First-principles data

rhombohedral ordered AlP₀.₄As₀.₆ [R3m], (11-20) surface, 8.0-Å-thick slab | SevenNet-l3i5 (machine-learned potential) | surface energy: 0.74 J m⁻²
tetragonal titanium vanadium oxide TiVO₄ [P-42₁m], (100) surface, 9.1-Å-thick slab | SevenNet-l3i5 (machine-learned potential) | surface energy: 0.66 J m⁻²
tetragonal ordered InP₀.₂As₀.₈ [I-4m2], (100) surface, 8.6-Å-thick slab | r²SCAN | surface energy: 0.59 J m⁻²
alpha-LiGaO2 [R-3m], (11-20) surface, 8.7 Å film | SevenNet-0 (machine-learned potential) | surface energy: 1.35 J m⁻²
cubic Ag2O [Pn-3m], (111) surface, 8.1 Å film | PBEsol | surface energy: 0.60 J m⁻²
tetragonal ordered SrZr₀.₅Ti₀.₅O₃ [I4/m], (100) surface, 11.1-Å-thick slab | LDA+U (remark: doubtful: it includes the strain energy of another functional's geometry) | surface energy: 1.52 J m⁻²
hexagonal barium dichloride, (10-10) surface, 13.9-Å-thick slab | PBE (remark: doubtful: it includes the strain energy of another functional's geometry) | surface energy: 0.22 J m⁻²
chalcopyrite cadmium silicon diarsenide, (110) surface, 8.5-Å-thick slab | PET-OMAD-S (machine-learned potential) | surface energy: 0.59 J m⁻²
monoclinic Zr₄CN₃ [C2/m], (010) surface, 8.1-Å-thick slab | r²SCAN (remark: doubtful: it includes the strain energy of another functional's geometry) | surface energy: 3.03 J m⁻²
CrSi [P213], (001) surface, 6.8 Å film | r²SCAN (remark: doubtful: it includes the strain energy of another functional's geometry) | surface energy: 2.22 J m⁻²
Nb (columbium), (001) surface, 11.6-Å-thick slab | EAM (force field) | surface energy: 2.36 J m⁻²; vs experimental value: Nb (Im-3m): mean surface energy = 2.1 J/m² (high temperature, printed temperature unit doubtful)
monoclinic barium lanthanum zirconium oxide BaLa₂ZrO₆ [P2₁/c], (001) surface, 6.0-Å-thick slab | PBE (remark: doubtful: it includes the strain energy of another functional's geometry) | surface energy: 0.81 J m⁻²
zinc-blende AlAs [F-43m], (110) surface, 8.1 Å film | LDA | surface energy: 0.89 J m⁻²
tetragonal intermetallic ZrGa₃ [I4/mmm], (100) surface, 9.7-Å-thick slab | SevenNet-0 (machine-learned potential) | surface energy: 1.20 J m⁻²
tetragonal intermetallic Zr₃Ga₂ [P4/mbm], (100) surface, 7.3-Å-thick slab | r²SCAN (remark: doubtful: it includes the strain energy of another functional's geometry) | surface energy: 2.14 J m⁻²
monoclinic TaGeSi [C2], (001) surface, 20.0-Å-thick slab | PBE (remark: doubtful: it includes the strain energy of another functional's geometry) | surface energy: 1.88 J m⁻²
MgO (magnesium monoxide), (110) surface, 8.9-Å-thick slab | PBEsol | surface energy: 2.32 J m⁻²; vs experimental value: MgO (Fm-3m): surface energy = 1.2 J/m² (298 K)
orthorhombic platinum monosilicide, (001) surface, 5.9-Å-thick slab | PET-MAD-S 1.6 (machine-learned potential) | surface energy: 1.53 J m⁻²
orthorhombic intermetallic Ru₂Pt [Immm], (001) surface, 16.3-Å-thick slab | PET-MAD-S 1.6 (machine-learned potential) | surface energy: 3.22 J m⁻²
orthorhombic intermetallic Au₃Bi [Pmmn], (100) surface, 11.6-Å-thick slab | PET-MAD-S 1.6 (machine-learned potential) | surface energy: 0.85 J m⁻²
tetragonal intermetallic IrPtCoAl₃ [P4mm], (110) surface, 4.1-Å-thick slab | PET-OMat-S (machine-learned potential) | surface energy: 1.77 J m⁻²
Cu (copper), (001) surface, 10.7-Å-thick slab | LDA (VWN) (remark: doubtful: it includes the strain energy of another functional's geometry) | surface energy: 2.00 J m⁻²; vs experimental value: Cu (Fm-3m): mean surface energy = 1.78 J/m²
γ-copper monobromide [F-43m], (110) surface, 4.0-Å-thick slab | PBEsol | surface energy: 0.13 J m⁻²
GeSi2N4 [P21/m], (100) surface, 13.5 Å film | PBE | surface energy: 2.04 J m⁻²
orthorhombic intermetallic Co₃NiCu [Imm2], (010) surface, 5.3-Å-thick slab | EAM (force field) | surface energy: 1.93 J m⁻²
cubic ordered Cs₀.₂₅Rb₀.₇₅ [Fm-3m], (110) surface, 16.0-Å-thick slab | r²SCAN (remark: doubtful: it includes the strain energy of another functional's geometry) | surface energy: 0.08 J m⁻²
tetragonal LaAlGe (lanthanum aluminum germanide) [I4₁md], (110) surface, 7.6-Å-thick slab | LDA | surface energy: 1.20 J m⁻²
tetragonal yttrium dicarbide [I4/mmm], (100) surface, 7.2-Å-thick slab | PET-OMat-S (machine-learned potential) | surface energy: 1.14 J m⁻²
MnFe2Co [P4mm], (110) surface, 8.0 Å film | PET-OMat-S (machine-learned potential) | surface energy: 2.43 J m⁻²
orthorhombic intermetallic VCoCu [Imm2], (010) surface, 10.5-Å-thick slab | r2SCAN+rVV10 | surface energy: 3.37 J m⁻²
cadmoselite (cadmium(II) selenide), (10-10) surface, 11.2-Å-thick slab | PBEsol | surface energy: 0.31 J m⁻²
ZnSiN2 [P3m1], (11-20) surface, 4.6 Å film | PBEsol+D3(BJ) (remark: doubtful: it includes the strain energy of another functional's geometry) | surface energy: 2.01 J m⁻²